Calculated properties

optB88-vdW gives the (0001) facet of B₂C₂Li (No. 166) a work function of 6.13 eV.

r2SCAN+rVV10 gives chalcopyrite AgInSe2 (I-42d) a density of 5.73 g/cm3, an energy relative to competing phases of -18 meV/atom and a cohesive energy of the solid of 3.30 eV/atom. When it is measured, the density is 5.82 g/cm³ (chalcopyrite, 298 K) and the cohesive energy is 3.122 eV per atom (heat of atomization).

DFT-r2SCAN gives the (010) facet of ordered In₀.₂Al₀.₈N (No. 36) an ionization potential of 5.50 eV.

DFT-HSE06 gives Al₈C₇Ti (No. 166) a calculated band gap of 0.15 eV.

DFT-r2SCAN gives the (221) surface of BeSiAsP (Cc) a surface energy σ of 1.14 J m⁻².

DFT-PBEsol gives the (100) facet of BaGaO₃ScSnSr (No. 129) a work function of 2.56 eV.

DFT-r2SCAN gives AlV2O4 (Imma) a ΔE_f of -2.82 eV/atom.

the study of adsorption in HSE06+D4 (starting from r2SCAN's structures) gives the (010) facet of BiO₄Sb (No. 52) (slab: large) an OH adsorption energy (HSE06+D4) of 2.19 eV.

DFT-HSE06 predicts that InAlSb2 (Pna21) has a calculated direct band gap of 1.23 eV and a calculated E_g (with SOC) of 0.98 eV.

DFT-r2SCAN predicts that Zr8CuB15 (P-6m2) (no spin) has a V/N of 10.7 Å³/atom.

DFT-r2SCAN gives FeMn₅ (No. 65) a ΔE_f of 0.04 eV/atom.

DFT-r2SCAN predicts that the (100) facet of C₆HfN₆Ru (No. 225) has a surface energy σ of 0.67 J m⁻².

DFT-r2SCAN gives NbCo4P2 (P42/mnm) a largest atomic magnetic moment of 1.24 μB, a net magnetization of 0.00 T, an absolute spin polarisation at the Fermi level of 0.00 % and a FM stabilisation energy against the most favourable competing order of -4 meV per magnetic atom.

DFT-r2SCAN gives CaO₆V₃ (No. 12) a net magnetization of 0.00 μB per atom.

DFT-r2SCAN gives Se₄Zr₅ (No. 87) a density of 6.40 g/cm3, an energy relative to competing phases of 108 meV/atom, a cohesive energy of the solid of 5.56 eV/atom and an electronic density of states at the Fermi level N(E_F) of 0.64 per eV per atom.

r2SCAN+U gives AuCa₂Cu₆O₂₄Pt₇ (No. 2) (remark: the magnetic order is undecided) a net magnetization of 0.12 μB per atom.

DFT-r2SCAN predicts that the (201) facet of In₃Pd₃RhZn (No. 129) has a surface energy σ of 1.10 J m⁻².

HSEsol predicts that As₈Sn₂Sr₄Th₃ (No. 166) has a ΔE_f of -1.27 eV/atom.

r2SCAN+rVV10 gives the (001) facet of CsCu₂Sb (No. 90) a surface energy σ of 0.16 J m⁻².

DFT-PBEsol predicts that NNi₃Zn (No. 221) has a bulk modulus B_0 of 223 GPa.

G₀W₀@r2SCAN gives chalcopyrite GaLiTe₂ a calculated difference between the direct and fundamental G0W0 band gaps without excitonic effects of 0.09 eV.

r2SCAN with the RPA's correction predicts that a neutral B vacancy in Ta3B4 (Immm) has an energy to create a vacancy of the most electronegative constituent (RPA-corrected) of 0.88 eV.

PBE0 gives Ac₂O₅Si (No. 14) a calculated band gap of 6.24 eV.

r2SCAN+rVV10 predicts that the (110) facet of ordered Hf₀.₂₅Ti₀.₇₅O₂ (No. 8) has a surface energy σ of 1.01 J m⁻².

DFT-HSE06 predicts that Ca3MoO6 (R-3c) has a calculated band gap of 3.78 eV.

DFT-r2SCAN predicts that Nb3Cd (P4/nmm) has a modulus of rigidity of 30 GPa and an E-modulus of 83 GPa.

DFT-r2SCAN predicts that Ag₂AlGa₂HO₆ (No. 11) has a ΔE_f of -1.76 eV/atom.

DFT-PBEsol predicts that the (101̄0) facet of ErRh₂Si₃ (No. 191) (another cut) (remark: perhaps lowered by a distortion) has a surface energy σ of 1.53 J m⁻².

DFT-HSE06 predicts that mullite-type Al₄Bi₂O₉ has a net magnetization of 0.00 μB per atom.

r2SCAN+U predicts that Li4Mg2Mn2Sc3AlO12 (C2) has a largest atomic magnetic moment of 4.22 μB, a net magnetization of 0.00 T and a FM stabilisation energy against the most favourable competing order of -2 meV per magnetic atom.

DFT-r2SCAN gives InLaN₂ (No. 62) a density of 7.55 g/cm3, an energy relative to competing phases of 2 meV/atom and a cohesive energy of the solid of 4.79 eV/atom.

DFT-HSE06 predicts that BClH₄Na₂ (No. 164) has a calculated direct band gap of 6.69 eV.